DFT results

formula; case; theory; remark; result
Si27C18O45H54 model of porous organosilicate glass (SiCOH) with two methyls for every three silicon atoms; one Cl2 molecule, in the limiting constriction of one cell, whose centre lies 2.44 Å from the nearest atom of the undistorted network, shortest contact 2.81 Å for Cl···H; PBE0-D3(BJ) on r²SCAN+rVV10 geometries; "not checked against measurements; the glass is a bond-switching model; for the intact gas, which may also react with the glass"; "permeation activation energy EP (maximum along the most favorable pathway through the glass, measured from the free gas) -0.24 eV; migration energy Em (deepest site to the peak of the lowest-barrier path across the glass) 0.23 eV"
amorphous SiO2 with one OH group to six Si (modelled as Si36O75H6); one Kr atom, at one cell's bottleneck, centred 0.87 Å from the nearest atom of the undisturbed glass, closest contact Kr to H 2.74 Å; rev-vdW-DF2 on r²SCAN+rVV10 geometries; "not checked against measurements; the glass is a bond-switching model"; "permeation activation energy EP (maximum along the most favorable pathway through the glass, measured from the free gas) 1.00 eV; migration energy Em (deepest site to the peak of the lowest-barrier path across the glass) 1.14 eV"
a-HfSiO4; one N2 molecule, diffusion bottleneck of a single cell, in an Hf4Si2O6 ring, centered 1.96 Å from the closest atom of the guest-free glass, closest contact d(N–O) = 2.51 Å; PBE0-D3(BJ) on r²SCAN+rVV10 geometries; "not checked against measurements; a learned potential made the glass"; "permeation activation energy EP (maximum along the most favorable pathway through the glass, measured from the free gas) 1.32 eV; migration energy Em (deepest site to the peak of the lowest-barrier path across the glass) 1.69 eV"
Si32C16O48H32 model of organosilicate glass (SiCOH) in which one bridge in four is CH2; one CH4 molecule, at the diffusion bottleneck of one model cell, within a ring of 11 silicon, 5 carbon and 6 oxygen atoms, centred 1.43 Å from the nearest atom of the undistorted glass, with a closest contact of 1.79 Å between H and H; r²SCAN on r²SCAN+rVV10 geometries; "not checked against measurements; the glass is a bond-switching model"; "permeation activation energy EP (maximum along the most favorable pathway through the glass, measured from the free gas) 1.56 eV; migration energy Em (deepest site to the peak of the lowest-barrier path across the glass) 1.67 eV"
amorphous silicon oxycarbide with 9% C and no H (modelled as Si42C10O64); one CH4 molecule, at one cell's bottleneck, in a ring of 7 Si and 7 O atoms, centred 2.31 Å from the nearest atom of the undisturbed glass, closest contact H to O 2.12 Å; r²SCAN+rVV10; "not checked against measurements; the glass is a bond-switching model"; "permeation activation energy EP (maximum along the most favorable pathway through the glass, measured from the free gas) 1.37 eV; migration energy Em (deepest site to the peak of the lowest-barrier path across the glass) 1.71 eV; zero-point contribution to the permeation barrier 0.16 eV"
P-doped amorphous SiO2 (PSG) with eight Si atoms for every P atom (simulation cell Si32P4O74); one NO molecule, diffusion bottleneck of a single cell, in an Si9P1O10 ring, centered 1.48 Å from the closest atom of the guest-free glass, closest contact d(N–O) = 2.53 Å; r²SCAN on r²SCAN+rVV10 geometries; "not checked against measurements; the glass is a bond-switching model; the search can miss sites where the gas takes an electron or reacts"; "permeation activation energy EP (maximum along the most favorable pathway through the glass, measured from the free gas) 0.94 eV; migration energy Em (deepest site to the peak of the lowest-barrier path across the glass) 1.10 eV"
a-Si:H (10% H, H12Si108 cell); one HCl molecule, bottleneck of one supercell, 16-atom Si ring, centered 1.29 Å from the nearest atom of the pristine host, shortest guest–host distance 1.34 Å for H···H; r²SCAN+rVV10; "not checked against measurements; a learned potential made the glass; for the intact gas, which may also react with the glass"; "permeation activation energy EP (maximum along the most favorable pathway through the glass, measured from the free gas) 1.88 eV; migration energy Em (deepest site to the peak of the lowest-barrier path across the glass) 1.85 eV; zero-point contribution to the permeation barrier 0.05 eV"
amorphous SiO2 (densified); one Cl2 molecule, in the ring of 9 Si and 9 O forming one cell's limiting constriction, whose centre lies 1.81 Å from the nearest atom of the undistorted network, shortest contact 2.54 Å for Cl···O; PBE0-D3(BJ) on r²SCAN+rVV10 geometries; "not checked against measurements; the glass is a bond-switching model; for the intact gas, which may also react with the glass"; "permeation activation energy EP (maximum along the most favorable pathway through the glass, measured from the free gas) 3.30 eV; migration energy Em (deepest site to the peak of the lowest-barrier path across the glass) 2.99 eV"
amorphous SiBCN (hydrogen content 8 at.%, cell composition Si28B24N54C8H10); one He atom, in the ring of 5 Si, 2 B and 7 N atoms forming one cell's bottleneck, centered 1.64 Å from the closest atom of the undeformed glass, with a closest contact of 1.75 Å between He and H; r²SCAN on r²SCAN+rVV10 geometries; "not checked against measurements; the glass is a bond-switching model"; "permeation activation energy EP (maximum along the most favorable pathway through the glass, measured from the free gas) 0.31 eV; migration energy Em (deepest site to the peak of the lowest-barrier path across the glass) 0.31 eV"
a-BN with sp² hybridization; one Ar atom, in the limiting constriction of one cell, whose centre lies 2.09 Å from the nearest atom of the undistorted network, shortest contact 2.32 Å for Ar···B; r²SCAN on r²SCAN+rVV10 geometries; "not checked against measurements; the glass is a bond-switching model; bonds of the glass change; counted from a lower form of the glass; one of the path's saddles is unconfirmed, so the barrier may be too low"; "permeation activation energy EP (maximum along the most favorable pathway through the glass, measured from the free gas) 4.63 eV; migration energy Em (deepest site to the peak of the lowest-barrier path across the glass) 4.65 eV"
Si40C44H60 model of a-SiC:H at 42 at% H; one CO2 molecule, at the critical doorway of a single cell, a ring made of 9 Si and 9 C, centred 1.19 Å from the nearest atom in the unperturbed glass structure, closest approach (C–H) of 1.90 Å; r²SCAN+rVV10; "not checked against measurements; the glass is a bond-switching model; for the intact gas, which may also react with the glass"; "permeation activation energy EP (maximum along the most favorable pathway through the glass, measured from the free gas) 2.14 eV; migration energy Em (deepest site to the peak of the lowest-barrier path across the glass) 2.01 eV; zero-point contribution to the permeation barrier 0.04 eV"
a-C:H with 36 at.% H (modeled as C96H54); one CO molecule, at the bottleneck of one cell, 17-membered C ring, centered 1.63 Å from the nearest atom of the unperturbed glass, shortest contact O–H 2.03 Å; r²SCAN on r²SCAN+rVV10 geometries; "not checked against measurements; the glass is a bond-switching model; for the intact gas, which may also react with the glass"; "permeation activation energy EP (maximum along the most favorable pathway through the glass, measured from the free gas) 2.01 eV; migration energy Em (deepest site to the peak of the lowest-barrier path across the glass) 1.93 eV"